Calculated properties

B3 BeTe, -2.4% uniaxial strain along [110]
functional: DFT-HSE06
computed smallest valence-to-conduction band gap at the same k-point: 4.157 eV
direction-averaged hole mass m_h (harmonic mean): 0.275 m_0
strain energy per atom: 4.680 meV per atom
applied uniaxial stress (σ > 0 for tension): -2.848 GPa
measured: unstrained BeTe (zinc blende, F-43m): smallest direct gap = 4.1 eV (300 K, optical reflection)